First-principles data

r²SCAN + Boltzmann transport predicts that Pd5ZnP (P4/mmm, no. 123) (remark: this method missed its lab check) has a phonon-limited electrical resistivity along a at 295 K of 12.9 micro-ohm cm, a phonon-limited electrical resistivity along c at 295 K of 10.6 micro-ohm cm and a directionally averaged electron-phonon resistivity at 295 K of 12.0 micro-ohm cm.